DFT results

crystal  symmetry  system  functional  remark  result
zirconium trialuminide (Al3Zr)  I4/mmm, #139  interstitial Zr, D0_23 phase, most stable open-site configuration found, dumbbells excluded  PBEsol + dilute-defect thermodynamics with r2SCAN vibrations  not checked against measurements  log10 of the equilibrium defect concentration per lattice site at 400 °C in the stoichiometric crystal -28.0; lg cd at thermal equilibrium, 400 °C, +0.2 at.% Al off stoichiometry, cd per lattice site -35.6; lg cd at thermal equilibrium, 400 °C, +0.2 at.% Zr off stoichiometry, cd per lattice site -21.3
Pt2Al3  P-3m1, #164  Pt-on-Al antisite defect, Wyckoff multiplicity 2, site symmetry 3m.  PBEsol + dilute-defect thermodynamics with r2SCAN vibrations  not checked against measurements  log10 of the equilibrium defect concentration per lattice site at 400 °C in the stoichiometric crystal -18.0; lg cd at thermal equilibrium, 400 °C, +0.2 at.% Al off stoichiometry, cd per lattice site -27.4; lg cd at thermal equilibrium, 400 °C, +0.2 at.% Pt off stoichiometry, cd per lattice site -7.5
nickel disilicide (NiSi2)  Fm-3m, #225  interstitial Si, most stable open-site configuration found, dumbbells excluded  RPBE + dilute-defect thermodynamics with r2SCAN vibrations  not checked against measurements; which defect holds an off-stoichiometry is unsure  log10 of the equilibrium defect concentration per lattice site at 400 °C in the stoichiometric crystal -19.4; lg cd at thermal equilibrium, 400 °C, +0.2 at.% Ni off stoichiometry, cd per lattice site -20.4; lg cd at thermal equilibrium, 400 °C, +0.2 at.% Si off stoichiometry, cd per lattice site -18.1
ruthenium aluminide (RuAl)  Pm-3m, #221  Al-on-Ru antisite defect  PBEsol + dilute-defect thermodynamics with r2SCAN vibrations  not checked against measurements; uses lower magnetic states in which it wasn't relaxed  log10 of the equilibrium defect concentration per lattice site at 400 °C in the stoichiometric crystal -8.1; lg cd at thermal equilibrium, 400 °C, +0.2 at.% Al off stoichiometry, cd per lattice site -2.7; lg cd at thermal equilibrium, 400 °C, +0.2 at.% Ru off stoichiometry, cd per lattice site -13.4
Ni2Si  Pnma  Si on Ni's site paired with interstitial Ni, lowest such form found  RPBE + dilute-defect thermodynamics with r2SCAN vibrations  not checked against measurements  log10 of the equilibrium defect concentration per lattice site at 400 °C in the stoichiometric crystal -25.5; lg cd at thermal equilibrium, 400 °C, +0.2 at.% Ni off stoichiometry, cd per lattice site -28.2; lg cd at thermal equilibrium, 400 °C, +0.2 at.% Si off stoichiometry, cd per lattice site -17.8
Ni2Al3  P-3m1, #164  Ni vacancy  PBEsol + dilute-defect thermodynamics with r2SCAN vibrations  the same calculation in r2SCAN missed its lab check on diffusion in compounds  log10 of the equilibrium defect concentration per lattice site at 400 °C in the stoichiometric crystal -5.6; lg cd at thermal equilibrium, 400 °C, +0.2 at.% Al off stoichiometry, cd per lattice site -4.6; lg cd at thermal equilibrium, 400 °C, +0.2 at.% Ni off stoichiometry, cd per lattice site -7.0